orthorhombic Sc2ZrZn5 (Amm2, No. 38)
functional: r2SCAN
absorptive part of the interband relative permittivity at 3 eV: 14
absorptive part of the interband relative permittivity at 5 eV: 9.3

tetragonal HfCo2P2 (I4/mmm, No. 139)
functional: r2SCAN
absorptive part of the interband relative permittivity at 3 eV: 13
absorptive part of the interband relative permittivity at 5 eV: 9.4

tetragonal Fe4Rh5Au (P4/mmm, No. 123)
functional: r2SCAN
absorptive part of the interband relative permittivity at 3 eV: 21
absorptive part of the interband relative permittivity at 5 eV: 6.0

tetragonal Fe4CoGa (P4/mmm, No. 123)
functional: r2SCAN
absorptive part of the interband relative permittivity at 3 eV: 15
absorptive part of the interband relative permittivity at 5 eV: 5.4

tetragonal La2Cu3Zn4Ga (P-4m2, No. 115)
functional: r2SCAN
absorptive part of the interband relative permittivity at 0.5 eV: 125
absorptive part of the interband relative permittivity at 0.75 eV: 57
absorptive part of the interband relative permittivity at 1 eV: 44
absorptive part of the interband relative permittivity at 1.25 eV: 32
absorptive part of the interband relative permittivity at 1.5 eV: 24
absorptive part of the interband relative permittivity at 2 eV: 15

orthorhombic CaIn5 (Cmmm, No. 65)
functional: r2SCAN
absorptive part of the interband relative permittivity at 3 eV: 7.8
absorptive part of the interband relative permittivity at 5 eV: 2.3

1T-lithium vanadium disulfide
functional: r2SCAN
absorptive part of the interband relative permittivity at 0.5 eV: 24
absorptive part of the interband relative permittivity at 0.75 eV: 11
absorptive part of the interband relative permittivity at 1 eV: 6.3
absorptive part of the interband relative permittivity at 1.25 eV: 4.0
absorptive part of the interband relative permittivity at 1.5 eV: 3.1
absorptive part of the interband relative permittivity at 2 eV: 2.6

tetragonal LaYRh2 (P4/mmm, No. 123)
functional: r2SCAN
absorptive part of the interband relative permittivity at 0.5 eV: 76
absorptive part of the interband relative permittivity at 0.75 eV: 48
absorptive part of the interband relative permittivity at 1 eV: 33
absorptive part of the interband relative permittivity at 1.25 eV: 24
absorptive part of the interband relative permittivity at 1.5 eV: 20
absorptive part of the interband relative permittivity at 2 eV: 13

tetragonal Ba2Pd4AuGa3 (P-4m2, No. 115)
functional: r2SCAN
absorptive part of the interband relative permittivity at 3 eV: 8.2
absorptive part of the interband relative permittivity at 5 eV: 4.9

hexagonal BaMg3Ag (P63/mmc, No. 194)
functional: r2SCAN
absorptive part of the interband relative permittivity at 3 eV: 7.6
absorptive part of the interband relative permittivity at 5 eV: 2.6

monoclinic Sc5ZrSb6 (C2/m, No. 12)
functional: r2SCAN+rVV10
absorptive part of the interband relative permittivity at 3 eV: 14
absorptive part of the interband relative permittivity at 5 eV: 7.5

Ba2AgZn (P4/mmm)
functional: r2SCAN
absorptive part of the interband relative permittivity at 3 eV: 7.0
absorptive part of the interband relative permittivity at 5 eV: 3.5